Task: estimate the DFT-r2SCAN result for Cu$_2$Pt$_3$La (#191) (remark: metallic, and in good metals electrons carry most of the heat).
Answer: K/G 2.35, compressional wave velocity 4.39 km/s, transverse speed of sound 2.28 km/s, average acoustic velocity 2.56 km/s, T$_{Debye}$ 294 K and minimum lattice thermal conductivity 0.74 W/(m K)